1. SrAl₂Ge₂ in P3̄m1: DFT (r2SCAN) magnetic moment 0.0 μ_B/atom
2. La2SbTe in R-3m: DFT-LDA magnetic moment 0.0 μ_B/atom
3. Li3CdAsSe in R-3m: r²SCAN+rVV10 magnetic moment 0.0 μ_B/atom
4. Zn₉O₈(OH)F in C2: HSE06+D3 magnetic moment 0.0 μ_B/atom
5. TaMoTe in P4/nmm: optB86b-vdW magnetic moment 0.0 μ_B/atom
6. Sr5PtSe4 in R-3m: r²SCAN+rVV10 magnetic moment 0.0 μ_B/atom
7. Cs₂HfO₃ in P6₃/mcm: hybrid DFT (HSE06) magnetic moment 0.0 μ_B/atom
8. W₂RuN in P6̄m2: DFT (r2SCAN) magnetic moment 0.0 μ_B/atom
9. LaV2N4 in Cmcm: DFT (r2SCAN) magnetic moment 0.0 μ_B/atom
10. Bi7Ni4AsO24 in Cmme: r²SCAN+U (remark: the magnetic order is undecided) magnetic moment 0.0 μ_B/atom
11. Pd₆S in P3̄m1: DFT (r2SCAN) magnetic moment 0.0 μ_B/atom
12. Au₂MoO₄ in I4₁/amd: hybrid DFT (HSE06) magnetic moment 0.0 μ_B/atom